Computed values

compound & case & functional & remark & average Ta–ligand bond length [Å] & shortest Ta bond length [Å] & effective coordination number of Ta & maximum Ta displacement from the ideal position [Å] & maximum O displacement from the ideal position [Å] \\
\hline
8-formula-unit SrTiO$_{3}$ perovskite supercell with 4 Na substituted for Sr and 4 Ta for Ti & one quasi-random cell, stress-free, space group P1 & r2SCAN+rVV10 & not checked against measurements & 1.975 & 1.915 & 5.9 & 0.11 & 0.45 \\